DFT results

| Formula | System | Theory | Remark | Result |
|---|---|---|---|---|
| ZnMe2 adsorbed on bare amorphous InGaZnO4 | not dissociated, surface concentration 0.86E14 cm-2 | r2SCAN+rVV10 | one small patch, and a learned potential made the glass; at best metastable, as a reacted form is lower in r2SCAN+rVV10 | nearest adsorbate Zn–surface Zn bond distance 2.66 Å; shortest bond from adsorbate C to surface Zn 2.13 Å; shortest bond from adsorbate Zn to surface O 2.08 Å; largest change in Zn-C bond length on adsorption 0.181 Å |
| ZnCl2 on the bare (10-10) surface of wurtzite ZnO | not dissociated, surface concentration 0.75E14 cm-2 | r2SCAN+rVV10 | - | nearest adsorbate Zn–surface Zn bond distance 2.59 Å; shortest bond from adsorbate Cl to surface Zn 2.44 Å; shortest bond from adsorbate Zn to surface O 2.01 Å; largest change in Zn-Cl bond length on adsorption 0.241 Å |